Simulation summary

Ba2SrSbO6 in Fm-3m was studied in r²SCAN, where its mean Bader effective charge Q_B of Ba equals 1.61 e, its mean Bader effective charge Q_B of Sr equals 1.58 e, its mean Bader effective charge Q_B of Sb equals 3.06 e and its mean Bader effective charge Q_B of O equals -1.31 e.
Within r²SCAN, PdZn₂Al in P6₃/mmc, no. 194 is found to have a mean Bader effective charge Q_B of Pd of -1.99 e, a mean Bader effective charge Q_B of Zn of 0.17 e and a mean Bader effective charge Q_B of Al of 1.64 e.
Within r²SCAN, Zr₃Cu₂Zn in Fd3̄m, no. 227 is found to have a mean Bader effective charge Q_B of Zr of 0.78 e, a mean Bader effective charge Q_B of Cu of -0.88 e and a mean Bader effective charge Q_B of Zn of -0.49 e.
Sr₈GaGe₂ in C2/m, no. 12 was studied in r²SCAN, where its mean Bader effective charge Q_B of Sr equals 1.03 e, its mean Bader effective charge Q_B of Ga equals -3.03 e and its mean Bader effective charge Q_B of Ge equals -2.60 e.
Within r²SCAN, Cs₃LaNb₂O₈ in P3̄m1, no. 164 is found to have a mean Bader effective charge Q_B of Cs of 0.86 e, a mean Bader effective charge Q_B of La of 2.23 e, a mean Bader effective charge Q_B of Nb of 2.63 e and a mean Bader effective charge Q_B of O of -1.26 e.
Within r²SCAN+rVV10, Zr₂BiSb in P6₃/mmc, no. 194 is found to have a mean Bader effective charge Q_B of Zr of 1.42 e, a mean Bader effective charge Q_B of Bi of -1.24 e and a mean Bader effective charge Q_B of Sb of -1.60 e.
CaAg₅Zn₂ in Immm, no. 71 was studied in r²SCAN, where its mean Bader effective charge Q_B of Ca equals 1.43 e, its mean Bader effective charge Q_B of Ag equals -0.28 e and its mean Bader effective charge Q_B of Zn equals 0.00 e.
Pd₉Si₂Sb in P4/mmm, no. 123 was studied in r²SCAN, where its mean Bader effective charge Q_B of Pd equals -0.20 e, its mean Bader effective charge Q_B of Si equals 0.59 e and its mean Bader effective charge Q_B of Sb equals 0.66 e.